Simulation summary

* PbSr$_{2}$BaSb$_{2}$O (I4mm): HSE06 mass density 5.951 g/cm^3, ⟨d$_{NN}$⟩ 2.822 Å, a-axis length 4.997 Å, c-axis length 17.42 Å, average distance from Sr to the nearest atom 2.525 Å, average distance from Pb to the nearest atom 3.075 Å
* ZnPdLa$_{2}$O$_{6}$ (R$\bar{3}$): r2SCAN harmonic average of the effective mass of holes over crystal directions 2.383 mₑ, isotropic shear modulus μ (Hill approximation) 63.04 GPa, VRH-averaged elastic modulus E 168.1 GPa, C11 262.5 GPa, C12 139.6 GPa
* SnGaHf$_{4}$N$_{2}$ (P$\bar{6}$m2): rev-vdW-DF2 density of electronic states g(E) within roughly 0.2 eV on either side of the Fermi level 0.398 states/eV per atom
* MgBaTe$_{2}$ (Cm): PBEsol ⟨ε$_{∞}$⟩ 7.789, mean long-wavelength refractive index 2.791
* La5YIn2N2 (I4/mmm): HISS mean atomic volume 26.3 Å3/atom
* La2Cu2GeSn (P-6m2): vdW-DF computed band gap 0.00 eV
* Cu$_{2}$B$_{2}$STe$_{2}$Se (C2): r2SCAN mean atomic volume 18.4 Å3/atom
* Zn$_{5}$S$_{4}$Se (Cm): HSE06 average electron effective mass 0.18 mₑ